DFT results

formula & space group & case & functional & result \\
\hline
Al & Fm-3m & adsorbed atomic N on the (111) surface, unreconstructed, with the B step (close-packed, with a triangular microfacet), on the vicinal (332) surface with terraces 13.1 Å wide, one N per 8.5 Å of step, with N in the terrace's middle, in an fcc hollow, bonded to 3 Al of the terrace & GGA-PBEsol & height above the unrelaxed terrace 0.84 Å; shortest N-Al distance 1.84 Å \\
RuAl & Pm-3m & adsorbed atomic Cl on the (110) surface, unreconstructed, with the step along [1-11], on the vicinal (5 4 -1) surface with terraces 10.9 Å wide, one Cl per 10.3 Å of step, with Cl in the terrace's middle, bonded to 2 Al of the terrace and 1 Ru of the terrace & GGA-PBEsol & height above the unrelaxed terrace 1.86 Å; shortest Cl-Al distance 2.48 Å \\